Simulation summary

Calculations on the (110) surface of CsNaAu2 in P4/mmm (8.3 Å film) with DFT-PBE yield a mean distance to the nearest neighbour of 3.165 Å, a distance between the film's outermost nuclei of 6.359 Å and a shortest distance between two atoms of 2.944 Å.